DFT results

Q: What does r2SCAN+rVV10 with HSE06 band edges give for the rhombohedral Ti₅Al₂C₃ (0001)/TiO₂ (101) [P4₂/mnm] interface (remark: this method failed a lab check: a barrier's change between two metals on one substrate)?
A: The n-type Schottky barrier is 0.42 eV and the p-type Schottky barrier is 2.95 eV.

Q: What does r2SCAN with HSE06 band edges give for Ta₂Co deposited on diamond (111) (remark: this method failed its lab check)?
A: The n-type Schottky barrier is 4.02 eV and the p-type Schottky barrier is 1.28 eV.

Q: What does r2SCAN+rVV10 with HSE06 band edges give for the rock-salt GdSb (100)/monoclinic AlNbO₄ (001) interface (remark: this method failed a lab check: a barrier's change between two metals on one substrate; 4f levels left out)?
A: The n-type Schottky barrier is 0.37 eV and the p-type Schottky barrier is 4.74 eV.

Task: estimate the r2SCAN+rVV10 with HSE06 band edges result for the cubic CoSi₂ (111)/orthorhombic PdF₄ (110) interface (remark: this method failed a lab check: a barrier's change between two metals on one substrate).
Answer: n-type Schottky barrier 0.85 eV and p-type Schottky barrier 2.11 eV

Q: What does r2SCAN+rVV10 with HSE06 band edges give for the Ir (111)/ML α-In₂Se₃ (octahedral In down) junction (remark: the sheet didn't stay whole; this method failed a lab check: a barrier's change between two contacts, against spectra)?
A: The n-type Schottky barrier is -0.279 eV and the p-type Schottky barrier is 1.817 eV.

Task: estimate the r2SCAN with HSE06 band edges result for RhSb deposited on Si (111) (remark: this method failed its lab check).
Answer: n-type Schottky barrier 0.34 eV and p-type Schottky barrier 0.78 eV

Task: estimate the r2SCAN+rVV10 with HSE06 band edges result for P42/mnm IrO2(101) on P42/mnm TiO2(101) (remark: this method failed a lab check: a barrier's change between two metals on one substrate).
Answer: n-type Schottky barrier 1.48 eV and p-type Schottky barrier 1.89 eV

Q: What does r2SCAN+rVV10 with HSE06 band edges give for the marcasite-type CuSe₂ (010)/cubic BaSe (100) interface (remark: this method failed a lab check: a barrier's change between two metals on one substrate)?
A: The n-type Schottky barrier is 2.09 eV and the p-type Schottky barrier is 0.57 eV.

Q: What does r2SCAN+rVV10 with HSE06 band edges give for the cubic V₃Sn (100)/trirutile Bi₂MgO₆ (100) interface (remark: this method failed a lab check: a barrier's change between two metals on one substrate)?
A: The n-type Schottky barrier is -1.13 eV and the p-type Schottky barrier is 2.20 eV.

Task: estimate the r2SCAN with HSE06 band edges result for HfSi deposited on Si (100), with Au segregated at the interface (remark: this method failed its lab check).
Answer: n-type Schottky barrier 0.56 eV and p-type Schottky barrier 0.56 eV

Task: estimate the r2SCAN+rVV10 with HSE06 band edges result for the hexagonal Hf₅Si₃ (101̄0)/cubic Dy₂O₃ (110) interface (remark: this method failed a lab check: a barrier's change between two metals on one substrate; 4f levels left out).
Answer: n-type Schottky barrier 0.71 eV and p-type Schottky barrier 4.79 eV

Q: What does r2SCAN with HSE06 band edges give for CaSi on Si(001), with segregated Bi (remark: this method failed its lab check)?
A: The n-type Schottky barrier is 0.32 eV and the p-type Schottky barrier is 0.80 eV.

Task: estimate the r2SCAN+rVV10 with HSE06 band edges result for the RuAl (110)/ML ZrNCl junction (remark: this method failed a lab check: a barrier's change between two contacts, against spectra).
Answer: n-type Schottky barrier 0.167 eV and p-type Schottky barrier 2.714 eV

Q: What does r2SCAN+rVV10 with HSE06 band edges give for Tl (0001) on a tetragonal zirconia-type HfO₂ (101) substrate?
A: The n-type Schottky barrier is 1.70 eV.

Task: estimate the r2SCAN with HSE06 band edges result for MoSi2 on AlGaSb2(110) (remark: this method failed a lab check: a barrier's change between two contacts on one III–V crystal; this method failed a lab check: a barrier's change between two nitrides or other such compounds on Si or Ge).
Answer: n-type Schottky barrier 0.24 eV and p-type Schottky barrier 0.61 eV

Task: estimate the r2SCAN+rVV10 with HSE06 band edges result for the fcc Pd (100)/c-BN (110) interface (remark: this method failed a lab check: a barrier's change between two metals on one substrate).
Answer: n-type Schottky barrier 3.19 eV and p-type Schottky barrier 2.60 eV